Calculated properties

The etch step (*Ge)GeH2Cl + HCl(g) → *GeH + GeH2Cl2(g) (HCl breaking the last Ge-Ge back bond) on Ge(111) with a monolayer of H (one on each outermost Ge atom) (computational cell spanning 1.25 nm² in the surface plane) was studied in r2SCAN+rVV10, where its Δμz per cell (TS − initial surface, z pointing out of the surface) equals -0.22 e Å, its charge q on the reacting Cl at the TS geometry by Hirshfeld partitioning equals -0.32 e, its charge q on the reacting H at the TS geometry by Hirshfeld partitioning equals -0.05 e and its change in supercell dipole along the outward surface normal, from the pre-reaction surface to the post-reaction surface free of gaseous products equals 0.17 e Å.
The etch step (*NH)SiF3 + HF(g) → *NH2 + SiF4(g) (HF breaking the last Si-N back bond) on low-cristobalite SiO2(101) carrying 4.9 single silanol (≡Si–OH) sites per nm² (computational cell spanning 1.63 nm² in the surface plane) was studied in r2SCAN+rVV10 (remark: the reference surface relaxed to a lower form; the saddle covers only part of the step), where its Δμz per cell (TS − initial surface, z pointing out of the surface) equals -0.20 e Å.
The etch step (*Si)(*SiH)2SiH + Br2(g) → (*SiH)2SiHBr + *SiBr (Br2 breaking the Si-Si back bond) on Si(110) with a monolayer of H (one on each outermost Si atom) (computational cell spanning 1.25 nm² in the surface plane) was studied in r2SCAN+rVV10, where its change in supercell dipole along the outward surface normal, from the pre-reaction surface to the post-reaction surface free of gaseous products equals -0.28 e Å.